Computed values

SevenNet-0 (machine-learned potential) predicts that the point defect Se$_{Te}^{0}$ in Pb$_2$SnSe$_2$Te (space group P3m1, trigonal) (24-atom cell, from the pure elements) has a formation energy of -0.20 eV.
GGA-PBEsol predicts that MnRu$_2$As (space group P4/mmm, tetragonal) has a DOS within ~0.4 eV of E$_F$ of 0.616 states/eV per atom, a spin polarization P close to the Fermi level of 48.23 % and a highest spin moment of any atom of 3.265 μB.
CAM-B3LYP predicts that Ag$_2$CdSiS$_4$ (space group Pmn2$_1$, orthorhombic) has a median energy of optical excitations of 10.20 eV.
HSE gives Fe substituting for V in Hf2TiV2S10 (space group P-3m1) (1 in 6) (remark: doubtful: it includes the strain energy of another functional's geometry) a substitution energy E$_{sub}$ of 2.57 eV.
rMS-RPBEl predicts that the (100) surface plane of SrIrBN (space group P4/nmm, tetragonal) (13.1 Å film) has a WF of 3.32 eV.
HSE predicts that the point defect Cl$_{Se}$ (site 2 of 5) in Cd$_2$Hg$_8$S$_5$Se$_5$ (space group P1, triclinic) (1 in 10) has a computed largest energy gap near the Fermi level of 0.288 eV and a computed HOMO-LUMO gap of 0.000 eV.
HSE predicts that the (11$\bar{2}$0) surface plane of Ir$_2$BiO$_6$ (space group P$\bar{3}$1m, trigonal) (5.3 Å film) (remark: not the ground state; doubtful) has a conduction band minimum below the vacuum level of 5.67 eV.
r²SCAN predicts that O substituting for N (site 2 of 8) in In5Ga2AlN8 (space group P3m1) (1 in 24) has a substitution energy E$_{sub}$ of -2.20 eV.